DFT results

Task: estimate the r²SCAN result for VO (R-3).
Answer: calculated density 5.40 g/cm³ and energy of cohesion 6.00 eV atom⁻¹
When VO (Fm-3m) is measured, the density is 5.5 g/cm³ and the cohesive energy is 1195 kJ/mol (heats of formation).

Task: estimate the r2SCAN+D4 result for AgXeF9 (I4/m).
Answer: calculated density 4.36 g/cm³ and energy relative to competing phases -25 meV/atom